## BaCs4Br6 (space group R-3c, #167), +2.4% axial strain in the [11-20] direction
DFT-r2SCAN results
theoretical energy band gap: 4.86 eV

## Mn2SrO4 (space group C2/c, #15), +1.5% axial strain in the [100] direction
DFT-PBE results
theoretical energy band gap: 1.14 eV

## Sn4Ge2HfSiO16 (space group Fmmm, #69), shear strain of +3.6% between the [001] and [010] directions
LAK results
theoretical energy band gap: 2.50 eV

## rutile titanium dioxide
PBE0 results
theoretical energy band gap: 4.08 eV
experiment: band gap 3.0 eV (rutile)